Computed values

## beta-Ga2O3 [C2/m], Fe on Ga's site next to interstitial H, charge +1, at a 6-fold site of Ga, Cs symmetry, local vibrational mode: the 3rd highest of 3, a bend or wag of H across its bond to O
RPBE at r²SCAN's lattice results
vibrational frequency in the harmonic approximation: 1300 1/cm

## quartz (O2Si) [P3221], defect pair of C substituting for Si and Sn substituting for Si (C_Si–Sn_Si), charge +1, C1 symmetry, local vibrational mode: the 2nd highest of 2
HSE06 at r²SCAN's lattice results
remark: its lab check passed, but had no case like this
vibrational frequency in the harmonic approximation: 1529 1/cm

## NH2/NH-terminated β-Si3N4(0001) (6.0 NH2 nm⁻², 6.0 NH nm⁻²), band of the bend of NH bonded to two Si (the 3rd highest in wavenumber of 3 such; one mode per cell) at the reacting site after the step N-H* + SiMe3Cl → N-SiMe2Cl* + CH4, 1.5 nm² cell
HSE06-D3(BJ) results
remark: such values missed their lab check in r2SCAN+rVV10; the product may have lower forms
vibrational frequency in the harmonic approximation: 919 1/cm

## AlN(0001) slab with its topmost Al atoms present as 75% Al–OH and 25% Al–H2O, band of the O-H stretch of hydrogen-bonded OH2 bonded to Al (the 6th highest in wavenumber of 6 such; one mode per cell), 1.0 nm² cell
r²SCAN+rVV10 results
remark: the slab has an unscreened polarization field; noisy force constants
vibrational frequency in the harmonic approximation: 2586 1/cm
harmonic frequency with H replaced by D: 1896 1/cm

## gaseous AuCl3, name: gold trichloride
ωB97X-D3(BJ) results
ω_1 (harmonic, 6 modes in ascending order): 80 1/cm
ω_2 (harmonic, 6 modes in ascending order): 121 1/cm
ω_3 (harmonic, 6 modes in ascending order): 126 1/cm
ω_4 (harmonic, 6 modes in ascending order): 386 1/cm
ω_5 (harmonic, 6 modes in ascending order): 412 1/cm
ω_6 (harmonic, 6 modes in ascending order): 412 1/cm

## otherwise H-terminated Si(110), band of the bend of SiH bonded to Ge and two Si (2 modes per cell) at the reacting site after the step Cl* + H* → HCl(g) (at two bonded surface atoms (Ge-Cl and Ge-H)), 1.3 nm² cell
r²SCAN+rVV10 results
remark: the product may have lower forms
intensity-weighted mean harmonic frequency: 614 1/cm
harmonic frequency with H replaced by D: 454 1/cm

## gaseous PbOF2⁺, doublet, cation of: difluorooxolead
ωB97X-D3(BJ) results
ω_1 (harmonic, 6 modes in ascending order): 76 1/cm
ω_2 (harmonic, 6 modes in ascending order): 114 1/cm
ω_3 (harmonic, 6 modes in ascending order): 133 1/cm
ω_4 (harmonic, 6 modes in ascending order): 583 1/cm
ω_5 (harmonic, 6 modes in ascending order): 657 1/cm
ω_6 (harmonic, 6 modes in ascending order): 665 1/cm

## gaseous ZrBr2⁻, doublet, anion of: zirconium dibromide
ωB97X-D3(BJ) results
remark: a ground state's spin is unsure
ω_1 (harmonic, 4 modes in ascending order): 37 1/cm
ω_2 (harmonic, 4 modes in ascending order): 38 1/cm
ω_3 (harmonic, 4 modes in ascending order): 190 1/cm
ω_4 (harmonic, 4 modes in ascending order): 279 1/cm

## InP (indium phosphide), defect pair of a P-on-In antisite and Si substituting for In (P_In–Si_In), charge +1, Cs symmetry, local vibrational mode: the 2nd highest of 10 found about its light atoms
HSE06 at r²SCAN's lattice results
remark: the defect has a further local mode, which wasn't calculated; further local modes may be missing
harmonic vibrational frequency (64-site supercell, single k-point): 428 1/cm

## GaN (gallium nitride), defect pair of Be substituting for Ga and O substituting for N (Be_Ga–O_N), charge 0, C3v symmetry, local vibrational mode: the 4th highest of 4, shared by the defect's Be and O, in a phonon gap
r²SCAN results
remark: its lab check passed, but had no case like this
vibrational frequency in the harmonic approximation: 441 1/cm
harmonic vibrational frequency with ¹⁸O substituted for ¹⁶O at the defect O atom: 436 1/cm

## clean Si0.75Ge0.25(001)-2×1, band of the antisymmetric Si-H stretch of SiH2 bonded to Si (one mode per cell) at the reacting site after the step Si2H6(g) → Si2H5* + H* (at the two atoms of one dimer (bare Si and bare Si)), 2.4 nm² cell
GGA-PBEsol results
remark: the product may have lower forms
vibrational frequency in the harmonic approximation: 2133 1/cm

## otherwise H-terminated Ge(110), band of the scissor of SiH2 bonded to Ge and Si (one mode per cell) at the reacting site after the step Si2H6(g) → Si2H5* + H* (at two bonded surface atoms (bare Ge and bare Ge)), 1.4 nm² cell
rev-vdW-DF2 results
remark: the product may have lower forms
vibrational frequency in the harmonic approximation: 877 1/cm

## gaseous PO(OH), name: hydroxooxophosphorus
ωB97X-D3(BJ) results
ω_1 (harmonic, 6 modes in ascending order): 405 1/cm
ω_2 (harmonic, 6 modes in ascending order): 572 1/cm
ω_3 (harmonic, 6 modes in ascending order): 886 1/cm
ω_4 (harmonic, 6 modes in ascending order): 955 1/cm
ω_5 (harmonic, 6 modes in ascending order): 1315 1/cm
ω_6 (harmonic, 6 modes in ascending order): 3783 1/cm

## gaseous GaF2⁺, singlet, cation of: gallium difluoride
ωB97X-D3(BJ) results
ω_1 (harmonic, 4 modes in ascending order): 171 1/cm
ω_2 (harmonic, 4 modes in ascending order): 174 1/cm
ω_3 (harmonic, 4 modes in ascending order): 739 1/cm
ω_4 (harmonic, 4 modes in ascending order): 929 1/cm

## hydroxylated α-Al2O3(0001) surface with 15.3 bridging OH groups per nm², band of the bend of OH bonded to two Al and Hf (mixed with the skeletal bend at CH bonded to two C; the 3rd highest in wavenumber of 3 such; 3 modes per cell) at the reacting site after the step O-H* + Hf(MeCp)2Me(OMe) → O-Hf(MeCp)2(OMe)* + CH4, 1.4 nm² cell
rev-vdW-DF2 results
remark: such values missed their lab check in r2SCAN+rVV10; the product may have lower forms
intensity-weighted mean harmonic frequency: 842 1/cm

## gaseous IrO2I⁺, doublet, cation of: iododioxoiridium
ωB97X-D3(BJ) results
ω_1 (harmonic, 6 modes in ascending order): 146 1/cm
ω_2 (harmonic, 6 modes in ascending order): 198 1/cm
ω_3 (harmonic, 6 modes in ascending order): 231 1/cm
ω_4 (harmonic, 6 modes in ascending order): 279 1/cm
ω_5 (harmonic, 6 modes in ascending order): 1066 1/cm
ω_6 (harmonic, 6 modes in ascending order): 1125 1/cm

## gaseous VI2⁻, quintet, anion of: vanadium diiodide
ωB97X-D3(BJ) results
ω_1 (harmonic, 4 modes in ascending order): 39 1/cm
ω_2 (harmonic, 4 modes in ascending order): 56 1/cm
ω_3 (harmonic, 4 modes in ascending order): 121 1/cm
ω_4 (harmonic, 4 modes in ascending order): 279 1/cm

## cubic In2O3, defect pair of a missing O atom and a H interstitial defect (V_O–H_i), charge +1, C1 symmetry, local vibrational mode: the 3rd highest of 3
HSE06 at r²SCAN's lattice results
remark: the H fills the vacancy; may lie within the host's longitudinal optical band
vibrational frequency in the harmonic approximation: 649 1/cm

## HfZrO4 (hafnium zirconium oxide) [Pc], defect pair of Mg substituting for Hf and a H interstitial defect (Mg_Hf–H_i), polar orthorhombic phase, Hf and Zr in alternate (001) planes, charge -1, C1 symmetry, local vibrational mode: the highest of 2, mainly a stretch of O-H
r²SCAN results
vibrational frequency in the harmonic approximation: 3638 1/cm
ω_harm (defect H → D): 2645 1/cm
harmonic wavenumber after ¹⁶O → ¹⁸O isotopic substitution of one oxygen atom 0.97 Å from the defect's hydrogen: 3627 1/cm

## 2H-MoS2 [P63/mmc], defect pair of N substituting for S and a H interstitial defect (N_S–H_i), 2H polytype, at the measured lattice, charge 0, C3v symmetry, local vibrational mode: the 2nd highest of 5, a bend or wag of H across its bond to N, 2-fold degenerate
RPBE results
vibrational frequency in the harmonic approximation: 866 1/cm

## hydroxylated m-HfO2(001) with 7.6 bridging OH/nm², band of the bend of OH bonded to two Hf (the 2nd highest in wavenumber of 3 such; one mode per cell) at the reacting site after the step O-H* + SiMe3(NMe2) → O-SiMe3* + HNMe2, 1.1 nm² cell
rev-vdW-DF2 results
remark: such values missed their lab check in r2SCAN+rVV10; the product may have lower forms
vibrational frequency in the harmonic approximation: 1121 1/cm

## 4H-CSi, F interstitial defect (F_i), 4H polytype, charge -1, C3v symmetry, local vibrational mode: the highest of 2 found about its light atoms, mostly of atoms other than the defect's F
PBEsol at r²SCAN's lattice results
remark: further local modes may be missing; may lie within the host's longitudinal optical band
vibrational frequency in the harmonic approximation: 956 1/cm

## hydroxylated m-ZrO2(-111) with 4.5 bridging OH/nm², band of the O-H stretch of OH bonded to two Zr (the lower in wavenumber of 2 such; one mode per cell) at the reacting site after the step O-H* + HfCl4 → O-HfCl3* + HCl, 1.3 nm² cell
r²SCAN+rVV10 results
remark: such values missed their lab check in r2SCAN+rVV10; the product may have lower forms
vibrational frequency in the harmonic approximation: 3711 1/cm
ν_anh (Morse estimate): 3520 1/cm
harmonic frequency with H replaced by D: 2701 1/cm

## cubic CaF2, defect pair of O substituting for F and a missing F atom (O_F–V_F), charge 0, C2v symmetry, local vibrational mode: the 2nd highest of 3
r²SCAN results
remark: may lie within the host's longitudinal optical band
vibrational frequency in the harmonic approximation: 452 1/cm